Calculated properties

Q: What does r2SCAN+D4 give for ilmenite FeTiO3 [R-3]?
A: The spin moment per Fe atom is 3.50 μ_B.
As measured, FeTiO3 (R-3) has an ordered moment of 4 μB (for Fe, approximate, neutron diffraction).